Computed values

Sr-doped t-HfO₂ (P42/nmc) with 3.12% cation substitution, 1.56% charge-compensating and 3.12% uncompensated O vacancies per O site, zero pressure, one Hf₃₁SrO₆₁ SQS by r2SCAN+rVV10 (remark: the tetragonal cell is distorted, and is tetragonal only on average) -> mean Born effective charge of Sr 2.69 e, mean Born effective charge of Hf 5.09 e, mean Born effective charge of O -2.63 e